First-principles data

Formula; Space group; Functional; Remark; Formation energy per atom [eV per atom]; experiment
MoTaTi4Zr2Ge4; I4mm, no. 107; PBEsol; -; -0.59; -
Zn4AgLa5; P4/mmm, no. 123; PBEsol; -; -0.27; -
MoNb2SiGe; Pmc21, no. 26; r2SCAN; -; -0.46; -
NiRhCaSi2; I-4m2, no. 119; MS-B86bl; doubtful: it includes the strain energy of another functional's geometry; -0.71; -
Sc6SnGeN; F-43m; r2SCAN; -; -0.89; -
Cs2Rb2Na4SeS3; I4mm; BLYP; doubtful: it includes the strain energy of another functional's geometry; -1.29; -
Pt5P2; C2/c, no. 15; r2SCAN; -; -0.44; -
Mg5Rh4Pt; P4/mmm; PET-MAD-S 1.6 (machine-learned potential); -; -0.58; -
BiMnCuSe3; P21/m, no. 11; r2SCAN+rVV10; "not the ground state; doubtful: it includes the strain energy of another functional's geometry"; -0.47; -
Ta2WCo9; P-3m1; HSE06; doubtful: it includes the strain energy of another functional's geometry; 0.33; -
LaNa2SbTe4; P2/m, no. 10; HSE06; -; -1.05; -
TiW2Mn; P4/nmm; AM05; doubtful: it includes the strain energy of another functional's geometry; -0.12; -
Mg5InGa2; C222; r2SCAN+D3(BJ); doubtful: it includes the strain energy of another functional's geometry; -0.08; -
AlIrMo; Imma, no. 74; optB86b-vdW; doubtful: it includes the strain energy of another functional's geometry; -0.36; -
Cd2BeSeTe2; I-4m2, no. 119; rev-vdW-DF2; doubtful: it includes the strain energy of another functional's geometry; -0.40; -
Hf3Co2CuAu2; Ama2; r2SCAN+rVV10; doubtful: it includes the strain energy of another functional's geometry; -0.39; -
Ta4Ru5Co; C2/m; r2SCAN; -; -0.33; -
Ge3S2I2; C2/m, no. 12; rVV10; -; -0.51; -
Ni2PdPtFe2; P4/mmm, no. 123; HSE06; doubtful: it includes the strain energy of another functional's geometry; -0.23; -
Ca2Pb; Pnma; PET-OMat-S+D3(BJ) (machine-learned potential); -; -0.60; formation enthalpy = -215.48 kJ/mol (298 K)
Au3Pt; R-3m, no. 166; r2SCAN+SOC; doubtful: it includes the strain energy of another functional's geometry; 0.01; -
Nb3TaTi; C2/m, no. 12; MACE-MPA-0 (machine-learned potential); -; 0.01; -
MoV5; Cmmm, no. 65; HSE06; -; -0.06; -
Ni2CoW2Si4; Imm2, no. 44; HSE06; -; 0.05; -
In2GaBNP3; P1; PBEsol+D3(BJ); doubtful: it includes the strain energy of another functional's geometry; -0.16; -
hafnia; Pmn21, no. 31; MACE-MPA-0 (machine-learned potential); -; -3.69; HfO2 (phase not stated): formation enthalpy = -271.1 kcal/mol (298 K)
ZnAuLaCa; F-43m, no. 216; r2SCAN; -; -0.59; -
Sr2SnO4; Cmce; r2SCAN; -; -2.68; -
CaSrBa2Se3S; Pm, no. 6; r2SCAN-L; doubtful: it includes the strain energy of another functional's geometry; -2.26; -
MnMgCd6S4Se4; P2/m, no. 10; PBEsol; -; -0.57; -
MnB2TiO6; R-3, no. 148; HSE06; -; -2.63; -
Ni2CoW; I4/mmm, no. 139; r2SCAN-L; doubtful: it includes the strain energy of another functional's geometry; -0.01; -